Calculated properties

Ta2C in P-3m1, interstitial F, under 1 bar each of HF and H2, if no compound forms | r²SCAN+rVV10 on rescaled r²SCAN geometries (remark: not checked against measurements) | log10 of the solubility in F atoms per host atom (100 °C): -28.7 | log10 of the solubility in F atoms per host atom (400 °C): -18.3 | log10 of the solubility in F atoms per host atom (800 °C): -13.4
Ni2Al3 in P-3m1, trigonal, F_i, in equilibrium with F2 at 1 bar, compound phases excluded | RPBE on rescaled r²SCAN geometries (remark: not checked against measurements; beyond the dilute limit, so only a formal value) | log10 of the solubility in F atoms per host atom (100 °C): 24.6 | log10 of the solubility in F atoms per host atom (400 °C): 11.9 | log10 of the solubility in F atoms per host atom (800 °C): 6.1
Ta4N5 in I4/m, tetragonal, F_i, P_HF = P_H2 = 1 bar, solid solution only, compounds not considered | RPBE on rescaled r²SCAN geometries (remark: not checked against measurements) | log10 of the solubility in F atoms per host atom (100 °C): -51.3 | log10 of the solubility in F atoms per host atom (400 °C): -30.6 | log10 of the solubility in F atoms per host atom (800 °C): -20.9
Nb in Im-3m, cubic, one fluorine atom captured by a single vacancy, equilibrium vacancies, 1 bar F2, compound formation excluded | r²SCAN+rVV10 on rescaled r²SCAN geometries (remark: not checked against measurements; beyond the dilute limit, so only a formal value) | log10 of the solubility in F atoms per host atom (100 °C): 11.7 | log10 of the solubility in F atoms per host atom (400 °C): 5.1 | log10 of the solubility in F atoms per host atom (800 °C): 2.1